Q: What does LAK on r2SCAN geometries give for a Ga atom (neighbours O at 1.87, 1.91, 1.91 and 1.95 Å; H at 1.74 Å; nearest metal Ga at 2.76 Å; 1.74 Å from the defect) at an O vacancy with two H 4.2 and 7.2 Å away (charge +2; as one H on metal and a hydroxyl; the missing O was bonded to 3 Ga; the metals nearest to the vacant site are Ga at 1.9 Å, Ga at 2.2 Å, Ga at 2.3 Å, Ga at 3.0 Å and Ga at 3.0 Å) in amorphous In-Ga mixed oxide with a molar In-to-Ga ratio of 1:5 (remark: such values missed their lab check; a learned potential made the glass)?
A: The quadrupole coupling C_Q of ⁷¹Ga is 18.4 MHz and the field-gradient asymmetry η is 0.34.

Q: What does r2SCAN give for a Ga atom (neighbours O at 1.83, 1.85 and 1.87 Å; H at 1.55 Å; nearest metal Ga at 3.08 Å; 1.55 Å from the defect) at an O vacancy holding one H (charge -1; as H on metal; the missing O was bonded to 3 Ga and 1 Zn; nearest metals Ga at 1.6 Å, Ga at 1.7 Å, Ga at 2.3 Å, Zn at 2.6 Å and Ga at 3.4 Å) in amorphous Ga-Zn oxide (Ga:Zn = 5:1) (remark: such values missed their lab check; a learned potential made the glass; metals trap two of the electrons)?
A: The quadrupole coupling C_Q of ⁷¹Ga is -22.3 MHz and the field-gradient asymmetry η is 0.41.

Q: What does r2SCAN give for a Ga atom (bonded to 5 O at 1.85 to 2.01 Å) in amorphous Ga2O3 (a-Ga2O3) (pristine, quenched model 6) (remark: such values missed their lab check; a learned potential made the glass)?
A: The quadrupole coupling C_Q of ⁷¹Ga is -18.0 MHz and the field-gradient asymmetry η is 0.57.

Task: estimate the LAK on r2SCAN geometries result for a Ga atom (bonded to 4 O; 3.71 Å from the defect) at an O vacancy (charge 0; the missing O was bonded to 3 Ga; nearest metals Ga at 1.3 Å, Ga at 1.8 Å, Ga at 2.9 Å, Zn at 3.4 Å and Ga at 3.5 Å) in amorphous Ga-Zn oxide (Ga:Zn = 2:1) (remark: such values missed their lab check; a learned potential made the glass; includes a lasting rearrangement of the glass).
Answer: quadrupole coupling C_Q of ⁷¹Ga -16.1 MHz

Task: estimate the LAK on r2SCAN geometries result for a Ga atom (bonded to 4 O; 3.54 Å from the defect) at an O vacancy (charge +2; the missing O was bonded to 1 In and 2 Ga; nearest metals Ga at 2.0 Å, Ga at 2.1 Å, In at 2.2 Å, Ga at 3.3 Å and Ga at 3.5 Å) in amorphous In-Ga oxide (In:Ga = 1:2) (remark: such values missed their lab check; a learned potential made the glass).
Answer: quadrupole coupling C_Q of ⁷¹Ga -23.7 MHz